Within r2SCAN+rVV10, CsRbGeBr4 in I4mm is found to have a density-of-states mass of conduction electrons of 0.91 m₀, an effective density of states for electrons at T = 300 K of 2.2e+19 per cm³, an energy of the next conduction band above the lowest one of 0.00 eV, a m_h* of 0.16 m₀, a hole DOS mass m_dh of 0.61 m₀ and a valence-band effective DOS at 300 K of 1.2e+19 per cm³.

PaTiO4 in P2/c was studied in r2SCAN, where its density-of-states mass of conduction electrons equals 5.8 m₀, its effective density of states for electrons at T = 300 K equals 3.5e+20 per cm³, its separation between the lowest conduction band and the next one of the same spin equals 0.00 eV, its m_h* equals 28 m₀, its hole DOS mass m_dh equals 26 m₀ and its valence-band effective DOS at 300 K equals 3.3e+21 per cm³.

Within r2SCAN+rVV10, Tl2Ac2NpS6 in C2/m is found to have a density-of-states mass of conduction electrons of 7.0 m₀, an effective density of states for electrons at T = 300 K of 4.6e+20 per cm³, a separation between the lowest conduction band and the next one of the same spin of 0.00 eV, a m_h* of 1.9 m₀, a hole DOS mass m_dh of 3.8 m₀ and a valence-band effective DOS at 300 K of 1.9e+20 per cm³.

Y3(SeO3)4F in P6_3 was studied in r2SCAN, where its density-of-states mass of conduction electrons equals 14 m₀, its effective density of states for electrons at T = 300 K equals 1.3e+21 per cm³, its energy of the next conduction band above the lowest one equals 0.00 eV, its m_h* equals 18 m₀, its hole DOS mass m_dh equals 20 m₀ and its valence-band effective DOS at 300 K equals 2.2e+21 per cm³.

Tb2Cu(SO4)2(TeO3)2 in P-1 was studied in r2SCAN, where its density-of-states mass of conduction electrons equals 19 m₀, its effective density of states for electrons at T = 300 K equals 2.1e+21 per cm³, its separation between the lowest conduction band and the next one of the same spin equals 2.10 eV, its hole DOS mass m_dh equals 18 m₀, its valence-band effective DOS at 300 K equals 1.9e+21 per cm³ and its spacing between the uppermost valence band and the next one of like spin equals 0.28 eV.

Within r2SCAN+rVV10, C8H12N12 in P2_1/c is found to have a density-of-states mass of conduction electrons of 8.0 m₀, an effective density of states for electrons at T = 300 K of 5.7e+20 per cm³, an energy of the next conduction band above the lowest one of 0.00 eV, a hole DOS mass m_dh of 23 m₀, a valence-band effective DOS at 300 K of 2.8e+21 per cm³ and an energy offset between the first and second valence bands of 0.00 eV.

CsHSeO4 in P21/c was studied in r2SCAN, where its density-of-states mass of conduction electrons equals 0.60 m₀, its effective density of states for electrons at T = 300 K equals 1.2e+19 per cm³, its energy of the next conduction band above the lowest one equals 0.95 eV, its m_h* equals 23 m₀, its hole DOS mass m_dh equals 18 m₀ and its valence-band effective DOS at 300 K equals 1.9e+21 per cm³.

C12H10Cl2N2O4Pd in P-1 was studied in r2SCAN+rVV10, where its density-of-states mass of conduction electrons equals 7.7 m₀, its effective density of states for electrons at T = 300 K equals 5.3e+20 per cm³, its energy of the next conduction band above the lowest one equals 0.06 eV, its m_h* equals 4.4 m₀, its hole DOS mass m_dh equals 5.4 m₀ and its valence-band effective DOS at 300 K equals 3.2e+20 per cm³.